{"compound": "Ag3O (silver oxide)", "space_group": "#162", "system": "point defect V_Ag^{×}, 24 atoms per supercell", "method": "r2SCAN", "largest shift of a host atom [Å]": 0.119}
{"compound": "CaMgIn", "space_group": "Pnma", "system": "neutral Mg vacancy, 24-atom cell, from the pure elements", "method": "SevenNet-l3i5 (machine-learned potential)", "defect formation energy [eV]": 1.0}
{"compound": "Sc2Pt4AlGe", "space_group": "Amm2", "method": "LDA", "density of states within about 0.4 eV of the Fermi level [states/eV per atom]": 0.324}
{"compound": "CoCuAl2 intermetallic", "space_group": "#225", "system": "point defect Zn_Cu, substituted fraction x = 1/8", "method": "r2SCAN", "lattice constant a [Å]": 5.789, "mean distance from the doped site to its 8 nearest neighbours [Å]": 2.546, "change in volume per atom [%]": 0.679}
{"compound": "Cr4Al intermetallic", "space_group": "#87", "system": "(110) facet, 18.1 Å thick film", "method": "LDA", "remark": "doubtful: it includes the strain energy of another functional's geometry", "surface energy [J/m2]": 3.7}
{"compound": "La2CoAlO6 (lanthanum cobalt aluminum oxide)", "space_group": "#148", "system": "(11-20) facet, 5.4 Å thick film", "method": "PBEsol", "remark": "doubtful", "ionization energy [eV]": 4.8}
{"compound": "(101) Hf4SiP surface", "space_group": "#124", "system": "6.0 Å thick film", "method": "MVS", "work function [eV]": 3.3}
{"compound": "TaNi4Ga", "space_group": "C2/m", "system": "(010) surface, 11.7 Å film", "method": "HSEsol", "calculated band gap [eV]": 0.0}
{"compound": "TiNbSi4 (titanium niobium silicide)", "space_group": "#12", "system": "(001) facet, 14.3 Å thick film", "method": "HSE06", "remark": "doubtful: it includes the strain energy of another functional's geometry", "surface energy [J/m2]": 1.7}
{"compound": "HgGa2Se2 (mercury gallium selenide)", "space_group": "#12", "method": "PBEsol", "shear modulus (Hill average) [GPa]": 11.08, "Young's modulus (Hill average) [GPa]": 28.29, "Poisson's ratio (Hill average)": 0.276, "longitudinal speed of sound in a polycrystal [km/s]": 2.388, "transverse speed of sound in a polycrystal [km/s]": 1.327, "elastic Debye temperature [K]": 148.0}
{"compound": "Ba2NiO4 (barium nickel oxide)", "space_group": "#139", "method": "LDA", "density of states within about 0.4 eV of the Fermi level [states/eV per atom]": 1.060}
{"compound": "Bi3S4 (bismuth sulfide)", "space_group": "#166", "system": "point defect Se_S (3-fold site), substituted fraction x = 1/16", "method": "HSE06+D3(BJ)", "density of states within about 0.4 eV of the Fermi level [states/eV per atom]": 0.281}
{"compound": "CaCoNi2Ga4 intermetallic", "space_group": "#166", "system": "(11-20) facet, 10.0 Å thick film", "method": "AM05", "density of states within about 0.2 eV of the Fermi level [states/eV per atom]": 0.770}
{"compound": "Ti2VPt intermetallic", "space_group": "#40", "method": "MACE-MPA-0 (machine-learned potential)", "energy of formation [eV/atom]": -0.6}
{"compound": "GeP", "space_group": "#166", "system": "2D slab, thickness of 4 layers", "method": "r2SCAN", "ionization energy [eV]": 5.0}
{"compound": "cubic diamond (C)", "system": "(111) facet, 6.2 Å layer with hydrogen surface passivation", "method": "PBEsol", "ionization energy [eV]": 3.8}